We ran r2SCAN+rVV10 on a surface N atom (bonded to 2 H and Al, and to Ti of the adsorbate; 0.1 Å above the adsorbate-free surface's top heavy atom) beside the adsorbed product of the step N-H* + TiCl4 → N-TiCl3* + HCl on AlN(10-10) fully covered with Al-NH2 and N-H groups (one NH2 per top Al, one H per top N) (coverage = 1.08/nm2) (remark: the product may have lower forms) and found that its d_N-H is 1.02 Å, its d_N-Al is 1.88 Å and its length of the N-Ti bond to the adsorbed species is 2.25 Å.

We ran r2SCAN+rVV10 on an N atom (in C10H31N5Ta; bonded to H, 2 C and Ta) of reacted Ta(NMe2)5 (turned into C10H31N5Ta (with H from the slab, on O)) on hydroxylated anatase TiO2 (001) facet with 4.7 singly coordinated OH groups per nm² (coverage = 0.78/nm2) (remark: the real surface's full reconstruction is left out; other products may be lower) and found that its d_N-H is 1.02 Å, its shortest N–C bond length is 1.47 Å, its longest N-C bond distance is 1.48 Å, its d_N-Ta is 2.48 Å and its height relative to the topmost heavy atom of the surface before adsorption is 2.2 Å.

When an N atom (bonded to 2 H and C, and to W of the surface) of intact adsorbed BuNH2 on clean W(110) (coverage = 0.88/nm2) is calculated with r2SCAN+rVV10, the d_N-H is 1.02 Å, the d_N-C is 1.49 Å, the N–W(surf) bond length is 2.29 Å and the height relative to the topmost heavy atom of the surface before adsorption is 2.4 Å.

When a surface N atom (bonded to H and 3 Si; donating an H bond to O; 1.3 Å below the adsorbate-free surface's top heavy atom) beside reacted acetic acid (split into C2H3O2 (on Si) and H (on N)) on amorphous Si3N4 (F: 4.3 nm⁻², NH: 4.3 nm⁻²) (coverage = 0.86/nm2) is calculated with r2SCAN+rVV10 (remark: one small patch, and a learned potential made the glass; the surface is metastable, as it has a lower form; other products may be lower), the d_N-H is 1.06 Å, the shortest N–Si bond length is 1.83 Å, the longest N-Si bond distance is 1.88 Å and the H···acceptor distance of the hydrogen bond donated to O is 1.68 Å.